Benchmark for ErCo12B6 (R-3m)

Lattice constant c. Calculations give 7.385 Å with DFT (PBE). Experiment gives 7.431 Å (SrNi12B6 type, 298 K).

Lattice constant a. Calculations give 9.37 Å with DFT (PBE). Experiment gives 9.438 Å (SrNi12B6 type, 298 K).